First-principles data

According to r2SCAN+U, MgCrSF5 in P-1 has a computed bandgap of 1.1 eV.
According to DFT (r2SCAN), BaBiO(BO3) in Pnma has a computed bandgap of 4.2 eV.
According to DFT (r2SCAN), Ti3MoN4 in Pm-3m has a computed bandgap of 0.0 eV.
According to DFT (r2SCAN), Li2EuSiO4 in P3121 has a computed bandgap of 0.3 eV.
At the r2SCAN+U level, ZnMn(SeO4)2 in I-4m2 shows a computed bandgap of 2.4 eV.
According to r2SCAN+U+rVV10, Sr3Fe2O5Br2 in I4/mmm has a computed bandgap of 2.6 eV.
According to DFT (r2SCAN), ZnWN2 in P63/mmc has a computed bandgap of 0.5 eV.
According to r2SCAN+rVV10, Tl4CdI6 in P4/mnc has a computed bandgap of 2.3 eV. As measured, Tl4CdI6 (P4/mnc) has a band gap of 2.8 eV.
At the DFT (r2SCAN) level, ThTi2O6 in C2/c shows a computed bandgap of 3.7 eV.
At the r2SCAN+rVV10 level, ZnIn2TeSe3 in P1 shows a computed bandgap of 1.2 eV.
At the DFT (r2SCAN) level, BaGaGeH in P3m1 shows a computed bandgap of 0.6 eV.
According to DFT (r2SCAN), Hf2CP in P63/mmc has a computed bandgap of 0.0 eV.
According to r2SCAN+rVV10, TlNbOBr4 in C2 has a computed bandgap of 1.3 eV.
According to r2SCAN+rVV10, Cu2ZnSnTe2Se2 in Fmm2 has a computed bandgap of 0.0 eV.
According to DFT (r2SCAN), hexagonal Dy(OH)3 in P63/m (remark: 4f levels left out) has a computed bandgap of 4.4 eV.
At the r2SCAN+U level, SrMo(BO3)2 in R-3 shows a computed bandgap of 1.4 eV.